Calculated properties

polar orthorhombic (Pca21) Hf0.5Zr0.5O2 with C on 1.56% of the anion sites and compensating vacancies on 1.56% of the O sites, stress-free, one quasi-random Hf16Zr16CO62 cell / PBEsol (remark: not checked against measurements) / direction-averaged optical permittivity: 5.48
polar orthorhombic (Pca21) HfO2 with La on 12.5% of the cation sites and compensating vacancies on 3.12% of the O sites, with the dopants filling adjacent cation planes in turn, normal to the polar phase's a axis, stress-free, Hf28La4O62 cell / r2SCAN (remark: not checked against measurements) / direction-averaged optical permittivity: 4.64
tetragonal (P42/nmc) HfO2 with Ca on 6.25% of the cation sites and Nb on 12.5% of the cation sites, stress-free, one quasi-random Hf26Nb4Ca2O64 cell / PBEsol (remark: not checked against measurements; the tetragonal cell is distorted, and is tetragonal only on average; the cell is held, and may deform if free) / direction-averaged optical permittivity: 5.23
Ge- and Sn-codoped o-ZrO2 (Pca2₁), Ge at 3.12% and Sn at 3.12% of the cation sublattice, stress-free, one quasi-random Zr30GeSnO64 cell / HSE06 (remark: not checked against measurements) / direction-averaged optical permittivity: 4.64
polar orthorhombic (Pca21) HfO2 with Se on 3.12% of the anion sites, stress-free, Hf32O62Se2 cell / PBEsol (remark: not checked against measurements) / direction-averaged optical permittivity: 5.47
monoclinic (P21/c) HfO2 with Ba on 6.25% of the cation sites and Ta on 12.5% of the cation sites, stress-free, one quasi-random Hf26Ta4Ba2O64 cell / r2SCAN+rVV10 (remark: not checked against measurements) / direction-averaged optical permittivity: 4.62
P21/c HfO2 with 3.12% of the cations replaced by Y and 3.12% by V, stress-free, one quasi-random Hf30YVO64 cell / PBEsol (remark: not checked against measurements) / direction-averaged optical permittivity: 5.12
tetragonal P42/nmc ZrO2 with Si and Ce substituting 3.12% and 3.12% of the cations, respectively, stress-free, one quasi-random Zr30SiCeO64 cell / HSE06 (remark: not checked against measurements) / direction-averaged optical permittivity: 4.73
polar orthorhombic (Pca21) HfO2 with Mg on 6.25% of the cation sites and W on 6.25% of the cation sites, stress-free, one quasi-random Hf28Mg2W2O64 cell / r2SCAN (remark: not checked against measurements) / direction-averaged optical permittivity: 4.78
Hf0.5Zr0.5O2 in the monoclinic P21/c phase with cation-site fractions of 6.25% Gd and 3.12% Ti and a compensating O-site vacancy fraction of 1.56%, stress-free, one quasi-random Zr15Hf14Gd2TiO63 cell / PBEsol (remark: not checked against measurements) / direction-averaged optical permittivity: 5.11
polar orthorhombic HfO2 (space group 29) with cation-site Tb at 6.25% and compensating O vacancies on 1.56% of the O sublattice, stress-free, one quasi-random Hf30Tb2O63 cell / PBEsol (remark: not checked against measurements) / direction-averaged optical permittivity: 5.08
tetragonal (P42/nmc) Hf0.5Zr0.5O2 with Al on 6.25% of the cation sites and Ta on 6.25% of the cation sites, clamped to the polar phase's (001) plane at 0% biaxial strain, in its own lowest orientation, one quasi-random Hf14Zr14Al2Ta2O64 cell / PBEsol (remark: not checked against measurements; the tetragonal cell is distorted, and is tetragonal only on average) / direction-averaged optical permittivity: 5.25
tetragonal (P42/nmc) Hf0.5Zr0.5O2 with Al on 6.25% of the cation sites and Cl on 3.12% of the anion sites, stress-free, one quasi-random Hf15Zr15Al2O62Cl2 cell / LDA (remark: not checked against measurements; the cell is held, and may deform if free) / direction-averaged optical permittivity: 5.29
C-doped monoclinic ZrO2 (P21/c) with C on 3.12% of anion sites and charge-compensating vacancies on 3.12% of O sites, stress-free, Zr32C2O60 cell / r2SCAN+rVV10 (remark: not checked against measurements) / direction-averaged optical permittivity: 5.12
polar orthorhombic Hf0.5Zr0.5O2 (space group 29) with cation-site Tm at 12.5% and compensating O vacancies on 3.12% of the O sublattice, stress-free, one quasi-random Hf14Zr14Tm4O62 cell / HSE06 (remark: not checked against measurements) / direction-averaged optical permittivity: 4.41
tetragonal HfO2 (P42/nmc) doped with carbon on 1.56% of the anion sites, charge-balanced by oxygen vacancies on 1.56% of the O sites, stress-free, Hf32CO62 cell / HSE06 (remark: not checked against measurements; the tetragonal cell is distorted, and is tetragonal only on average; the cell is held, and may deform if free) / direction-averaged optical permittivity: 4.53